Simulation summary

When TlH2F10As in P2_1/c is calculated with r2SCAN+rVV10, the EFG tensor eigenvalue V_zz for Tl is 21.9 ×10²¹ V/m², the asymmetry parameter of the electric field gradient at Tl is 0.54, the EFG tensor eigenvalue V_zz for As is -4.68 ×10²¹ V/m², the asymmetry parameter of the electric field gradient at As is 0.26, the As quadrupolar coupling constant C_Q (absolute value) is 35.2 MHz and the highest ν_NQR(As) is 17.8 MHz. When Mg6NiCu in Amm2 is calculated with DFT-r2SCAN, the EFG tensor eigenvalue V_zz for Cu is -0.85 ×10²¹ V/m², the asymmetry parameter of the electric field gradient at Cu is 0.24, the Cu quadrupolar coupling constant C_Q (absolute value) is 4.55 MHz and the highest ν_NQR(Cu) is 2.30 MHz. When C14H16O4S in P-1 is calculated with r2SCAN+rVV10, the EFG tensor eigenvalue V_zz for S is 16.2 ×10²¹ V/m², the asymmetry parameter of the electric field gradient at S is 0.64, the S quadrupolar coupling constant C_Q (absolute value) is 27.3 MHz and the highest ν_NQR(S) is 14.5 MHz. We ran DFT-r2SCAN on the Mg-Ru-Pt-Sn compound MgRuPtSn in Pmmm and found that its EFG tensor eigenvalue V_zz for Mg is -1.06 ×10²¹ V/m², its asymmetry parameter of the electric field gradient at Mg is 0.38, its Mg quadrupolar coupling constant C_Q (absolute value) is 5.08 MHz, its highest ν_NQR(Mg) is 1.48 MHz, its EFG tensor eigenvalue V_zz for Ru is 4.61 ×10²¹ V/m² and its asymmetry parameter of the electric field gradient at Ru is 0.67. We ran DFT-r2SCAN on the Y-Au-Ga compound Y2Au3Ga6 in P-62m and found that its EFG tensor eigenvalue V_zz for Y is -2.28 ×10²¹ V/m² and its asymmetry parameter of the electric field gradient at Y is 0.00. We ran r2SCAN+rVV10 on Ca5Se4S in Immm and found that its EFG tensor eigenvalue V_zz for S is -0.67 ×10²¹ V/m², its asymmetry parameter of the electric field gradient at S is 0.24, its S quadrupolar coupling constant C_Q (absolute value) is 1.12 MHz and its highest ν_NQR(S) is 0.567 MHz. We ran r2SCAN+rVV10 on Bi2SeS2 in R-3m and found that its EFG tensor eigenvalue V_zz for S is -3.71 ×10²¹ V/m², its asymmetry parameter of the electric field gradient at S is 0.00, its S quadrupolar coupling constant C_Q (absolute value) is 6.23 MHz and its highest ν_NQR(S) is 3.11 MHz. When PtP2O6F2 in P-3 is calculated with r2SCAN+rVV10, the EFG tensor eigenvalue V_zz for F is 17.3 ×10²¹ V/m² and the asymmetry parameter of the electric field gradient at F is 0.00. We ran r2SCAN+rVV10 on MgGa2Te3Se in P1 and found that its EFG tensor eigenvalue V_zz for Mg is -0.50 ×10²¹ V/m², its asymmetry parameter of the electric field gradient at Mg is 0.87, its Mg quadrupolar coupling constant C_Q (absolute value) is 2.39 MHz, its highest ν_NQR(Mg) is 0.646 MHz, its EFG tensor eigenvalue V_zz for Se is -21.0 ×10²¹ V/m² and its asymmetry parameter of the electric field gradient at Se is 0.79. When the Mn-Ni-Cu compound MnNi9Cu2 in P4/mmm is calculated with DFT-r2SCAN, the EFG tensor eigenvalue V_zz for Mn is -0.33 ×10²¹ V/m², the asymmetry parameter of the electric field gradient at Mn is 0.00, the Mn quadrupolar coupling constant C_Q (absolute value) is 2.66 MHz, the highest ν_NQR(Mn) is 0.798 MHz and the EFG tensor eigenvalue V_zz for Cu is 0.04 ×10²¹ V/m². When yttrium silver oxide (Y4AgO7) in C2/m is calculated with DFT-r2SCAN, the EFG tensor eigenvalue V_zz for Ag is 18.6 ×10²¹ V/m² and the asymmetry parameter of the electric field gradient at Ag is 0.12. When copper zinc aluminum sulfide (Cu2ZnAlS4) in I-42m is calculated with DFT-r2SCAN, the EFG tensor eigenvalue V_zz for S is 1.74 ×10²¹ V/m², the asymmetry parameter of the electric field gradient at S is 0.27, the S quadrupolar coupling constant C_Q (absolute value) is 2.92 MHz and the highest ν_NQR(S) is 1.48 MHz. We ran DFT-r2SCAN on CsGa3Se2O6F6 in P6_3mc and found that its EFG tensor eigenvalue V_zz for Cs is 0.91 ×10²¹ V/m², its asymmetry parameter of the electric field gradient at Cs is 0.00, its Cs quadrupolar coupling constant C_Q (absolute value) is 0.076 MHz, its highest ν_NQR(Cs) is 0.016 MHz, its EFG tensor eigenvalue V_zz for Ga is -7.68 ×10²¹ V/m² and its asymmetry parameter of the electric field gradient at Ga is 0.00. When LaY3Pt2 in Pmc21 is calculated with DFT-r2SCAN, the EFG tensor eigenvalue V_zz for La is 5.51 ×10²¹ V/m², the asymmetry parameter of the electric field gradient at La is 0.69, the La quadrupolar coupling constant C_Q (absolute value) is 27.5 MHz and the highest ν_NQR(La) is 5.59 MHz. When yttrium scandium gallium germanide (YScGaGe) in Amm2 is calculated with DFT-r2SCAN, the EFG tensor eigenvalue V_zz for Y is -2.86 ×10²¹ V/m², the asymmetry parameter of the electric field gradient at Y is 0.57, the EFG tensor eigenvalue V_zz for Sc is -1.06 ×10²¹ V/m², the asymmetry parameter of the electric field gradient at Sc is 0.14, the Sc quadrupolar coupling constant C_Q (absolute value) is 5.63 MHz and the highest ν_NQR(Sc) is 1.21 MHz. When the Ti-Pd-Al compound TiPdAl5 in P4/mmm is calculated with DFT-r2SCAN, the EFG tensor eigenvalue V_zz for Ti is -1.24 ×10²¹ V/m², the asymmetry parameter of the electric field gradient at Ti is 0.00, the Ti quadrupolar coupling constant C_Q (absolute value) is 7.39 MHz, the highest ν_NQR(Ti) is 1.58 MHz, the EFG tensor eigenvalue V_zz for Pd is 2.36 ×10²¹ V/m² and the asymmetry parameter of the electric field gradient at Pd is 0.00. When the Pt-Cu-Sn compound Pt6CuSn in P4/mmm is calculated with DFT-r2SCAN, the EFG tensor eigenvalue V_zz for Cu is 0.38 ×10²¹ V/m², the asymmetry parameter of the electric field gradient at Cu is 0.00, the Cu quadrupolar coupling constant C_Q (absolute value) is 2.03 MHz, the highest ν_NQR(Cu) is 1.01 MHz, the EFG tensor eigenvalue V_zz for Sn is 0.71 ×10²¹ V/m² and the asymmetry parameter of the electric field gradient at Sn is 0.00. When Rb3IO5 in Cmcm is calculated with DFT-r2SCAN, the EFG tensor eigenvalue V_zz for I is -4.43 ×10²¹ V/m², the asymmetry parameter of the electric field gradient at I is 0.62, the I quadrupolar coupling constant C_Q (absolute value) is 73.6 MHz and the highest ν_NQR(I) is 20.7 MHz. We ran r2SCAN+rVV10 on ordered Cs0.2Na0.8Br in C2/m and found that its EFG tensor eigenvalue V_zz for Cs is -9.85 ×10²¹ V/m², its asymmetry parameter of the electric field gradient at Cs is 0.57, its Cs quadrupolar coupling constant C_Q (absolute value) is 0.817 MHz and its highest ν_NQR(Cs) is 0.169 MHz. We ran r2SCAN+rVV10 on C14H14CdN6O3S2 in C2/c and found that its EFG tensor eigenvalue V_zz for Cd is 8.12 ×10²¹ V/m², its asymmetry parameter of the electric field gradient at Cd is 0.65, its EFG tensor eigenvalue V_zz for S is 21.2 ×10²¹ V/m², its asymmetry parameter of the electric field gradient at S is 0.19, its S quadrupolar coupling constant C_Q (absolute value) is 35.5 MHz and its highest ν_NQR(S) is 17.9 MHz. We ran DFT-r2SCAN on Hf4C2SbP in P-6m2 and found that its EFG tensor eigenvalue V_zz for P is -0.12 ×10²¹ V/m² and its asymmetry parameter of the electric field gradient at P is 0.00. When Ca2RuPdN in P4/mmm is calculated with DFT-r2SCAN, the EFG tensor eigenvalue V_zz for Ca is -4.06 ×10²¹ V/m², the asymmetry parameter of the electric field gradient at Ca is 0.89, the Ca quadrupolar coupling constant C_Q (absolute value) is 4.01 MHz, the highest ν_NQR(Ca) is 0.787 MHz, the EFG tensor eigenvalue V_zz for Ru is -19.0 ×10²¹ V/m² and the asymmetry parameter of the electric field gradient at Ru is 0.00. We ran r2SCAN+rVV10 on C7H5CuN3O2 in Pnma and found that its EFG tensor eigenvalue V_zz for Cu is -7.08 ×10²¹ V/m², its asymmetry parameter of the electric field gradient at Cu is 0.37, its Cu quadrupolar coupling constant C_Q (absolute value) is 37.7 MHz, its highest ν_NQR(Cu) is 19.3 MHz, its EFG tensor eigenvalue V_zz for O is 11.1 ×10²¹ V/m² and its asymmetry parameter of the electric field gradient at O is 0.97. When the Y-Pt-Ag compound Y2PtAg in Pmc2_1 is calculated with DFT-r2SCAN, the EFG tensor eigenvalue V_zz for Ag is -7.78 ×10²¹ V/m² and the asymmetry parameter of the electric field gradient at Ag is 0.63.